{"compound": "SnGe3C2", "space_group": "P3m1", "system": "neutral missing germanium atom (VGe) (site 1 of 3), 24-atom cell", "method": "DFT (r2SCAN)", "mean density of states in a window of roughly ±0.4 eV centred on EF [states/eV per atom]": 0.205}
{"compound": "Pt2AgTe3", "space_group": "P-3m1", "system": "neutral native platinum interstitial (Pt_i), 36-atom cell", "method": "DFT-PBEsol", "remark": "doubtful: the average over energy may be far from the value at the Fermi level itself, and can even change the other way", "mean density of states in a window of roughly ±0.4 eV centred on EF [states/eV per atom]": 0.322}
{"compound": "Ti4C3N", "space_group": "Pm-3m", "system": "substitutional oxygen on the nitrogen site (ON), 1 in 4", "method": "DFT (LDA)", "mean density of states in a window of roughly ±0.4 eV centred on EF [states/eV per atom]": 0.267}
{"compound": "HfTi4C5", "space_group": "C2/m", "system": "neutral missing titanium atom (VTi) (site 2 of 2), 30-atom cell", "method": "DFT (r2SCAN)", "mean density of states in a window of roughly ±0.4 eV centred on EF [states/eV per atom]": 0.260}
{"compound": "Y3PdZn3Si2", "space_group": "P31m", "system": "neutral missing yttrium atom (VY), 27-atom cell", "method": "r²SCAN+D3(BJ)", "mean density of states in a window of roughly ±0.4 eV centred on EF [states/eV per atom]": 0.414}
{"compound": "MgYAg6", "space_group": "C2/m", "system": "neutral missing silver atom (VAg) (next to 8 Ag, 1 Mg and 3 Y), 32-atom cell", "method": "DFT (LDA)", "mean density of states in a window of roughly ±0.4 eV centred on EF [states/eV per atom]": 0.408}
{"compound": "YRhGa", "space_group": "Pnma", "system": "substitutional zinc on the gallium site (ZnGa), 1 in 8", "method": "DFT (r2SCAN)", "mean density of states in a window of roughly ±0.4 eV centred on EF [states/eV per atom]": 0.558}
{"compound": "Ta4Mo3", "space_group": "P6/mmm", "method": "DFT-PBEsol", "mean density of states in a window of roughly ±0.4 eV centred on EF [states/eV per atom]": 0.830}
{"compound": "BaTiH4", "space_group": "R-3m", "system": "neutral missing barium atom (VBa), 42-atom cell", "method": "DFT (r2SCAN)", "remark": "doubtful: the cells may differ in a second way, such as a distortion that only some of them made, so their differences needn't come from the stated change", "mean density of states in a window of roughly ±0.4 eV centred on EF [states/eV per atom]": 0.100}
{"compound": "Hf2TiSi2", "space_group": "P4/mbm", "method": "vdW-DF2", "mean density of states in a window of roughly ±0.4 eV centred on EF [states/eV per atom]": 0.799}
{"compound": "SrAgO2", "space_group": "P4/mmm", "method": "DFT (r2SCAN)", "mean density of states in a window of roughly ±0.4 eV centred on EF [states/eV per atom]": 0.151}
{"compound": "Pt2CuAl", "space_group": "P4/mmm", "system": "substitutional gallium on the copper site (GaCu), 1 in 8", "method": "r²SCAN+D3(BJ)-ATM", "mean density of states in a window of roughly ±0.4 eV centred on EF [states/eV per atom]": 0.209}